formula  symmetry  functional  result
K2BaGa4Si8Te24  P222  HSE  computed Eg^dir 0.86 eV
SrLuGa3S7(11-20) surface  P31c  r2SCAN+rVV10  surface energy 0.62 J m⁻²